| Compound | Case | Method | Remark | Result |
|---|---|---|---|---|
| amorphous HfO2 with 6.7 OH per nm² | reaction [C6H6N]* + ZrCl4 → Cl* + [C6H6N]ZrCl3 at a full inhibitor layer of aniline (bound by aniline + OH* → C6H6N* + H2O; 4.2 per nm²), less one molecule per cell,, 1.19 nm² cell | ωB97M-V//r²SCAN+rVV10 | not checked against measurements; one patch of a glass that a learned potential made | net reaction energy with reactants and products at infinite separation 0.19 eV |
| bare TiN(100) | tricarbonyl(cycloheptatriene)molybdenum adsorbed on a full inhibitor layer of pyridine (bound by pyridine → C5H4N* + ½ H2; 4.5 per nm²), 1.78 nm² cell, gas at 10 Pa | transition-state theory on rev-vdW-DF2//r²SCAN+rVV10 | not checked against measurements; its electronic state is in doubt; with estimated vibrations | log10(equilibrium coverage) of the molecularly adsorbed species at 250 °C, as a fraction of sites and with reactions neglected -10.2 |